{"formula": "RhIr2O6", "sg": "No. 150", "xc": "DFT (r2SCAN)", "states at the Fermi level per eV per atom of its element (Rh 4d)": 0.70, "states at the Fermi level per eV per atom of its element (Ir 5d)": 0.82, "states at the Fermi level per eV per atom of its element (O 2p)": 0.31}